Calculated properties

gas-phase dissociation GeH3(NHMe) → GeH3 + NHMe
functional: CCSD(T)//ωB97X-D3(BJ)
remark: not checked against measurements
bond dissociation energy (BDE) at 0 K: 3.31 eV

β-N4Si3, Mn at the Si position (Mn_Si), charge -1, spin 2, about Cs symmetry, nucleus: Si with 4 N at 1.67 to 1.75 Å, 3.08 Å from the atom with the most spin, mean of 4 alike
functional: PBEsol on HSE06 geometries
remark: the isotropic part lacks core polarization
isotropic hyperfine interaction with the ²⁹Si nucleus: -6.19 MHz
anisotropic part b of the silicon-29 hyperfine interaction (where A∥ = a + 2b): -0.55 MHz